Formula & Symmetry & Theory & Distance to the next valence band of its spin [eV] \\
\hline
AgPbH2Cl8 & P-1 & r2SCAN+rVV10 & 0.00 \\
rhombohedral UEr$_{3}$Cs$_{3}$S$_{8}$ & R$\bar{3}$m, rhombohedral & r2SCAN+rVV10 & 0.06 \\
trigonal Ru$_{2}$CoBa$_{3}$O$_{9}$ & P$\bar{3}$m1, trigonal & r2SCAN+U & 0.00 \\
monoclinic Mo$_{2}$TiBa$_{3}$O$_{9}$ & C2, monoclinic & r2SCAN+U & 0.01 \\
CoRuF6 & P1 & r2SCAN+U & 0.53 \\
orthorhombic NpUCsO$_{6}$ & Imma, orthorhombic & r²SCAN & 0.40 \\
monoclinic ferric niobate & P2/c, monoclinic & r2SCAN+U & 0.13 \\
monoclinic PuCa$_{2}$LiTe$_{4}$ & P2/m, monoclinic & r2SCAN+rVV10 & 0.15 \\
monoclinic GdLaCl$_{3}$ & C2/m, monoclinic & r2SCAN+rVV10 & 0.16 \\
rhombohedral OsSrLi$_{3}$N$_{3}$ & R$\bar{3}$, rhombohedral & r²SCAN & 0.13 \\
Ba2Mn2OSe2F2 & I4/mmm & r²SCAN & 0.00 \\
monoclinic InMnCuTe$_{3}$ & Cm, monoclinic & r2SCAN+rVV10 & 0.04 \\
cubic PuB$_{3}$H$_{12}$ & Fm$\bar{3}$c, cubic & r²SCAN & 0.01 \\
tetragonal Co$_{2}$Sr$_{2}$O$_{5}$ & P4/mmm, tetragonal & r2SCAN+U & 0.34 \\
rhombohedral Fe$_{2}$CrP$_{3}$O$_{12}$ & R$\bar{3}$c, rhombohedral & r2SCAN+U & 0.00 \\
orthorhombic Na$_{3}$Am$_{2}$B$_{3}$O$_{9}$ & Amm2, orthorhombic & r²SCAN & 0.19 \\